With PBEsol, we obtain for ScFeSi in P-62m a crystal density of 5.064 g cm⁻³, an average nearest-neighbour interatomic distance of 2.478 Å, a unit-cell parameter a of 6.569 Å, a c-axis length of 3.393 Å and an average distance from Fe to its 4 nearest neighbors of 2.435 Å.
Calculations on SnSrCs2GeSe4 in Cm with r²SCAN yield a crystal density of 4.656 g cm⁻³, an average nearest-neighbour interatomic distance of 2.878 Å, a unit-cell parameter a of 18.12 Å, a unit cell dimension b of 4.188 Å, a c-axis length of 9.109 Å and an angle β between the conventional lattice vectors a and c of 117.3 °.